Crystal  Symmetry  Case  Theory  Remark  Calculated widest gap near the Fermi level [eV]
ZrSi3O8  Cmmm  neutral O-site vacancy (next to 3 Si), calculated in a cell of 24 atoms  evGW0@r2SCAN  doubtful  3.161